chalcopyrite cadmium silicon arsenide by DFT (PBEsol) → elastic stiffness c44 43.81 GPa, Hill-averaged Poisson ratio 0.294, speed of sound (longitudinal, polycrystalline) 4.665 km/s, vt (polycrystal) 2.520 km/s, θD from elastic constants 291.3 K